Computed values

Task: estimate the GGA-PBEsol result for a (110)-oriented surface of Al2NiRh (Fm-3m) (12.4 Å thick film).
Answer: density of states N(E) averaged over approximately E_F ± 0.2 eV 0.515 states/eV per atom

Task: estimate the TM result for SrHgSn (Cmc21) (remark: doubtful: the cell isn't fully relaxed).
Answer: density of states N(E) averaged over approximately E_F ± 0.4 eV 0.171 states/eV per atom

Q: What does PET-OMat-S (machine-learned potential) give for Al2As4Ba2Sr (C2/m)?
A: The lowest optical-branch frequency at the BZ center (negative for an imaginary mode) is 51.30 1/cm.

Task: estimate the r2SCAN+D3(BJ) result for NbS (P3m1).
Answer: density of states N(E) averaged over approximately E_F ± 0.4 eV 0.557 states/eV per atom

Q: What does HLE17 give for ClErH2O2 (P21/m)?
A: The highest spin moment of any atom is 2.714 μ_B.

Q: What does EAM (force field) give for CoAl5 (P-3m1)?
A: The atomic volume is 16 Å3/atom.

Q: What does HSE06 hybrid DFT give for a (110)-oriented surface of CNY4 (Imma) (5.0 Å thick film)?
A: The density of states N(E) averaged over approximately E_F ± 0.2 eV is 0.514 states/eV per atom.

Task: estimate the r2SCAN meta-GGA result for a neutral Sb vacancy defect (Vac_{Sb}) (5-fold site) in AgBaCuSb2 (P4/nmm) (30 atoms/cell).
Answer: density of states N(E) averaged over approximately E_F ± 0.4 eV 0.341 states/eV per atom

Task: estimate the r2SCAN meta-GGA result for the (010) surface of Ba2Cu2BiS5 (C2/m) (4.0 Å film).
Answer: workfunction 4.3 eV

Task: estimate the r2SCAN meta-GGA result for SrCaInN (Cmcm).
Answer: density of states N(E) averaged over approximately E_F ± 0.4 eV 0.310 states/eV per atom

Task: estimate the GGA-PBEsol result for Cd3MgS2Te4Zn2 (Cm).
Answer: atomic volume 28 Å3/atom

Task: estimate the PET-OMat-S (machine-learned potential) result for Cd substituting for Ta in AlB2-type TaB2 (P6/mmm) (1 in 24).
Answer: energy of substitution 4.6 eV

Q: What does DFT-LDA give for Zn substituting for Ni (Zn_{Ni}) (site 3 of 3) in GeMn2Ni5 (Pbam) (on 1 of 20 sublattice sites) (remark: doubtful: it includes the strain energy of another functional's geometry)?
A: The energy of substitution is 0.5 eV.

Q: What does SevenNet-0 (machine-learned potential) give for NbS4V (C2/m) (remark: doubtful: it includes the strain energy of another functional's geometry)?
A: The E_form is -0.9 eV atom⁻¹.

Task: estimate the r2SCAN+SOC result for Ba3N3Ru (P63/m).
Answer: density of states N(E) averaged over approximately E_F ± 0.4 eV 0.722 states/eV per atom

Task: estimate the GAM result for a (110)-oriented surface of CuNb5 (P4/mmm) (7.0 Å thick film).
Answer: workfunction 4.4 eV

Task: estimate the r2SCAN meta-GGA result for Ir substituting for Mo (Ir_{Mo}) in D019 Co3Mo (P63/mmc) (on 1 of 6 sublattice sites).
Answer: density of states N(E) averaged over approximately E_F ± 0.4 eV 0.807 states/eV per atom, DOS spin polarization near E_F -1.11 %, net magnetic moment of the simulation cell (spin only) 15.16 μ_B and highest spin moment of any atom 1.089 μ_B

Q: What does PBEsol+SOC give for EuKO3Pd (C2/m)?
A: The highest spin moment of any atom is 6.065 μ_B and the maximum magnitude of the site-projected orbital moment is 0.883 μ_B.

Task: estimate the r2SCAN+D3(BJ) result for a sheet of SiTe (Cmc21) (2-layer slab).
Answer: energy of cleavage 0.3 J m⁻²

Task: estimate the r2SCAN meta-GGA result for Fe substituting for Ir (Fe_{Ir}) in Ca2IrLaSr (P2/m) (on 1 of 6 sublattice sites) (remark: doubtful).
Answer: net magnetic moment of the simulation cell (spin only) 3.2 μ_B

Task: estimate the optB88-vdW result for the (110) surface of WPd5Cu4 (P4/mmm) (3.9 Å film).
Answer: density of states N(E) averaged over approximately E_F ± 0.2 eV 0.722 states/eV per atom

Task: estimate the vdW-DF2 result for the (110) surface of Ca4Mg (P-421c) (19.9 Å film).
Answer: density of states N(E) averaged over approximately E_F ± 0.2 eV 1.247 states/eV per atom

Task: estimate the MACE-MPA-0 (machine-learned potential) result for the (110) surface of FeRh2In (Fm-3m) (6.5 Å film).
Answer: surface energy σ 1.4 J m⁻²

Task: estimate the HSE06+D3(BJ) result for InSnTe (R-3m).
Answer: calculated minimum vertical band gap 0.281 eV

Q: What does BEEF-vdW give for Sn substituting for Al (Sn_{Al}) (site 1 of 3) in Al4IrPt3Y2 (P-4m2) (on 1 of 16 sublattice sites)?
A: The density of states N(E) averaged over approximately E_F ± 0.4 eV is 0.538 states/eV per atom.

Task: estimate the GGA-PBEsol result for CrMn2Pt (P4/mmm) (remark: doubtful).
Answer: lattice constant a 3.699 angstrom and unit cell dimension c 3.605 angstrom

Q: What does HSE12s give for the (010) surface of MgPd3P (P21/m) (3.9 Å film)?
A: The workfunction is 4.5 eV.

Q: What does M11 give for a neutral Al vacancy defect (Vac_{Al}) (next to 1 As and 3 Sb) in Al4AsP2Sb (P3m1) (72 atoms/cell) (remark: doubtful)?
A: The net magnetic moment of the simulation cell (spin only) is 1 μ_B.

Task: estimate the GGA-PBEsol result for Zn substituting for Fe (Zn_{Fe}) (site 2 of 2) in Fe4Ir7Ni (P-3m1) (doped with 6.25% zinc).
Answer: density of states N(E) averaged over approximately E_F ± 0.4 eV 1.127 states/eV per atom, DOS spin polarization near E_F 4.66 %, net magnetic moment of the simulation cell (spin only) 34.25 μ_B and highest spin moment of any atom 2.414 μ_B

Q: What does HSE06 hybrid DFT give for a (110)-oriented surface of IrNb2Pd (P4/mmm) (7.9 Å thick film)?
A: The workfunction is 4.0 eV.

Task: estimate the r2SCAN meta-GGA result for a (10-10)-oriented surface of Hg3Yb (P63/mmc) (11.2 Å thick film).
Answer: surface energy σ 0.6 J m⁻²

Task: estimate the HSE06 hybrid DFT result for neutral antisite W on the Mo sublattice (W_{Mo}) (next to 8 Mo) in Mo5W2 (I4/mmm) (35-site supercell, μ_Mo at the Mo-rich limit) (remark: doubtful: it includes the strain energy of another functional's geometry).
Answer: defect formation enthalpy ΔH_f 0.0 eV